According to PBE, rock-salt TiN (Fm-3m) (+3% biaxial strain in the (001) plane) has a lowest optical phonon at the zone centre (negative if imaginary) of 416.1 cm⁻¹.
According to PBEsol, chromium disilicide (P6422, no. 181) (under uniaxial strain of +2.4% in the [0001] direction) has a lowest optical phonon at the zone centre (negative if imaginary) of 203.4 cm⁻¹.
According to PBEsol, a 2D sheet of CdMgI4 has a lowest optical phonon at the zone centre (negative if imaginary) of 45.43 cm⁻¹.
According to PET-MAD-S 1.6 (machine-learned potential), Zr2CN (P4/mmm) has a lowest optical phonon at the zone centre (negative if imaginary) of 188.5 cm⁻¹.
According to rigid-ion Morse (force field), CuAlTi2O6 (R3) (-3% uniaxial strain along [1-100], other dimensions held) has a lowest optical phonon at the zone centre (negative if imaginary) of 127.2 cm⁻¹.
According to r2SCAN+D3(BJ), GaSc2YN4 (I4/mmm, no. 139) has a lowest optical phonon at the zone centre (negative if imaginary) of -168.4 cm⁻¹.
According to PBE, Zr3Si5C8 (P3m1, no. 156) (under uniaxial strain of +1% in the [0001] direction) has a lowest optical phonon at the zone centre (negative if imaginary) of -27.93 cm⁻¹.
At the PBEsol level, MgCdSe2 (P3m1, no. 156) shows a lowest optical phonon at the zone centre (negative if imaginary) of 40.61 cm⁻¹.
At the PBEsol level, silver(II) oxide (P42/mmc, no. 131) shows a lowest optical phonon at the zone centre (negative if imaginary) of 112.9 cm⁻¹.
According to PET-OMAD-S (machine-learned potential), MoRe2O9 (Cmmm, no. 65) has a lowest optical phonon at the zone centre (negative if imaginary) of 39.49 cm⁻¹.
According to r2SCAN+D4, Al3BN4 (P-43m, no. 215) has a lowest optical phonon at the zone centre (negative if imaginary) of 352.0 cm⁻¹ and a mean electronic relative permittivity of 4.478.
At the PET-OMAD-S (machine-learned potential) level, NbTaMo2 (P4/mmm) shows a lowest optical phonon at the zone centre (negative if imaginary) of 110.6 cm⁻¹.
According to SevenNet-0 (machine-learned potential), PdPtPI (P3m1) has a lowest optical phonon at the zone centre (negative if imaginary) of -32.53 cm⁻¹.
According to PBE, LaPd3 (Pm-3m) (on the lattice of ScPd3) has a lowest optical phonon at the zone centre (negative if imaginary) of 136.5 cm⁻¹.
According to PET-MAD-S 1.6 (machine-learned potential), a 2D sheet of tantalum diselenide (uniaxial strain of +2% in the sheet plane, transverse to the shortest primitive vector) has a lowest optical phonon at the zone centre (negative if imaginary) of 123.3 cm⁻¹.
According to PET-OMat-S (machine-learned potential), CoTi2Al (R3m) has a lowest optical phonon at the zone centre (negative if imaginary) of 85.10 cm⁻¹.